Computed values

Within HSE06 on r2SCAN geometries, a Zn atom (neighbours O at 1.98, 2.01, 2.07, 2.23 and 2.28 Å; nearest metal Zn at 2.82 Å; 2.43 Å from the defect) at interstitial H (charge 0; as H on metal; nearest metals Zn at 1.8 Å, Ga at 2.3 Å, Zn at 2.4 Å, Ga at 2.5 Å and Ga at 3.3 Å) in a-InGaZnO4 (cooling rate 270 K/ps) (remark: a learned potential made the glass; the structure isn't a minimum in HSE06; this form is never the stable one in HSE06) is found to have an atomic s spin population ρ_s in the PAW sphere of -0.002 electrons, a p-orbital spin population in the atom's PAW sphere of -0.002 electrons and an atomic d spin population ρ_d within the PAW radius of 0.001 electrons.